Calculated properties

## am-InGaZnO₄ with a surface OH concentration of 6.9 per nm², C atom (bonded to H, 2 C and Mg; C-C 1.39 to 1.47 Å, C-Mg 2.56 Å) of intact adsorbed MgCp2, adsorbed at an areal density of 0.86/nm²
HSE06 ΔSCF on r2SCAN+rVV10 geometries results
remark: not checked against measurements; one small patch, and a learned potential made the glass; the surface is metastable, as it has a lower form; partly dissociated, with a bond stretched by over 18%; a bond of the surface opens
C 1s XPS chemical shift vs. C bonded to H, 2 C and Mg in gaseous Cp2Mg: -1.17 eV

## am-Al₂O₃ with a surface OH concentration of 7.2 per nm², C atom (bonded to 3 H and N; one of 2 alike) of intact adsorbed 1,3-dimethylimidazol-2-ylidene, adsorbed at an areal density of 0.90/nm²
r2SCAN ΔSCF on r2SCAN+rVV10 geometries results
remark: not checked against measurements; one small patch, and a learned potential made the glass; the surface is metastable, as it has a lower form
core-level C 1s binding-energy shift (relative to C bonded to 3 H and N in gaseous IMe): -0.01 eV
initial-state part of the C 1s shift (relative to C bonded to 3 H and N in gaseous IMe): 0.84 eV
final-state (screening) part of the C 1s shift (relative to C bonded to 3 H and N in gaseous IMe): -0.85 eV

## trimethylsilylated α-cristobalite SiO₂(101) (2.4 OSiMe3/nm², 2.4 OH/nm²), C atom (in a molecule with no bond to the surface; bonded to 3 H and C) of intact adsorbed acetic acid, adsorbed at an areal density of 0.61/nm²
r2SCAN ΔSCF on r2SCAN+rVV10 geometries results
remark: not checked against measurements; one of several forms of this termination; at best metastable, as a reacted form is lower
C 1s binding energy shift relative to C bonded to 3 H and C in gas-phase AcOH: -0.99 eV
C 1s BE shift due to initial-state effects (ref. C bound to 3 H and C in AcOH vapour): -0.03 eV
C 1s BE shift due to final-state effects (ref. C bound to 3 H and C in AcOH vapour): -0.96 eV

## bare Si(100), with buckled dimers (p(2×2)), C atom (bonded to 3 H and C; C-C 1.51 Å) of intact adsorbed AlEt3, coverage 0.85 per nm²
PBEsol ΔSCF on r2SCAN+rVV10 geometries results
remark: not checked against measurements; at best metastable, as a reacted form is lower
C 1s core-level shift with respect to C bound to 3 H and one C in gas-phase triethylaluminum: -1.14 eV

## clean (110) surface of tungsten, C atom (in C8H23N4Ti; bonded to 3 H and N; one of 6 alike) of reacted Ti(NMe2)4 (split into C8H23N4Ti (on W) and H (on W)), adsorbed at an areal density of 0.88/nm²
RPBE ΔSCF on r2SCAN+rVV10 geometries results
remark: not checked against measurements; other products may be lower; the hole is probably overscreened in this small cell; a charge-transfer final state, so the main line may lie higher
C 1s BE shift vs. C bonded to 3 H and N in Ti(NMe2)4(g) (adsorbate-free surface WF added): 0.36 eV

## hydroxylated wurtzite ZnO(0001), with 5.6 bridging OH per nm², C atom (in C2H5O; bonded to 2 H, O and C) of reacted EtOH (split into C2H5O (on Zn) and H (on O)), coverage 0.92 per nm²
r2SCAN ΔSCF on r2SCAN+rVV10 geometries results
remark: not checked against measurements; the slab has an unscreened polarization field; other products may be lower
core-level C 1s binding-energy shift (relative to C bonded to 2 H, O and C in gaseous EtOH): -2.88 eV
initial-state part of the C 1s shift (relative to C bonded to 2 H, O and C in gaseous EtOH): -1.28 eV
final-state (screening) part of the C 1s shift (relative to C bonded to 2 H, O and C in gaseous EtOH): -1.60 eV

## bare, unpassivated (001) surface of the C54 polymorph of TiSi₂, C atom (bonded to 3 H and O) of intact adsorbed MeOH, adsorbed at an areal density of 0.64/nm²
PBEsol ΔSCF on r2SCAN+rVV10 geometries results
remark: not checked against measurements; the thin slab distorts; the surface is metastable, as it has a lower form
core-level C 1s binding-energy shift (relative to C bonded to 3 H and O in gaseous MeOH, after adding the adsorbate-free surface's work function): -1.43 eV

## clean RuAl(110) surface, C atom (bonded to H and 2 C, and to Ru of the surface; one of 4 alike) of intact adsorbed benzotriazole, adsorbed at an areal density of 1.00/nm²
RPBE ΔSCF on r2SCAN+rVV10 geometries results
remark: not checked against measurements
core-level C 1s binding-energy shift (relative to C bonded to H and 2 C in gaseous benzotriazole, 1.38 and 1.40 Å from its heavy neighbours, after adding the adsorbate-free surface's work function): -1.45 eV

## bare NiSi(010), in the setting Pnma, whose b is the shortest axis, C atom (bonded to 3 H and Al, and to Ni of the surface; C-Al 2.14 Å, C-surface Ni 2.15 Å) of intact adsorbed AlMe3, coverage 0.89 per nm²
RPBE ΔSCF on r2SCAN+rVV10 geometries results
remark: not checked against measurements; the thin slab distorts; the surface is metastable, as it has a lower form; at best metastable, as a reacted form is lower
C 1s binding energy shift relative to C bonded to 3 H and Al in gas-phase trimethylaluminum, with the work function of the adsorbate-free surface added: -1.10 eV

## aminated (001)-oriented monoclinic HfO₂ with surface densities of 3.8 nm⁻² for bridging NH₂ and 3.8 nm⁻² for bridging OH, C atom (bonded to 2 O and C, and to N of the surface) of intact adsorbed acetic acid, adsorbed at an areal density of 0.95/nm²
HSE06 ΔSCF on r2SCAN+rVV10 geometries results
remark: not checked against measurements; the surface is metastable, as it has a lower form; at best metastable, as a reacted form is lower; a bond of the surface opens
C 1s binding energy shift relative to C bonded to 2 O and C in gas-phase AcOH: -1.75 eV

## (2×2)-O/Ru(0001) (0.25 ML, hcp hollow), C atom (bonded to H, 2 C and Ru; one of 4 alike) of intact adsorbed tricarbonyl(1,3-cyclohexadiene)ruthenium, adsorbed at an areal density of 0.99/nm²
r2SCAN ΔSCF on r2SCAN+rVV10 geometries results
remark: not checked against measurements
core-level C 1s binding-energy shift (relative to C bonded to H, 2 C and Ru in gaseous Ru(chd)(CO)3, 1.43, 1.51 and 2.22 Å from its heavy neighbours, after adding the adsorbate-free surface's work function): -1.01 eV
initial-state part of the C 1s shift (relative to C bonded to H, 2 C and Ru in gaseous Ru(chd)(CO)3, 1.43, 1.51 and 2.22 Å from its heavy neighbours, after adding the adsorbate-free surface's work function): 1.01 eV
final-state (screening) part of the C 1s shift (relative to C bonded to H, 2 C and Ru in gaseous Ru(chd)(CO)3, 1.43, 1.51 and 2.22 Å from its heavy neighbours, after adding the adsorbate-free surface's work function): -2.02 eV

## clean TiN(100) surface, C atom (bonded to 3 H and Si; one of 3 alike) of intact adsorbed SiMe3(OMe), adsorbed at an areal density of 0.86/nm²
RPBE ΔSCF on r2SCAN+rVV10 geometries results
remark: not checked against measurements; the hole is probably overscreened in this small cell
core-level C 1s binding-energy shift (relative to C bonded to 3 H and Si in gaseous SiMe3(OMe), after adding the adsorbate-free surface's work function): -1.54 eV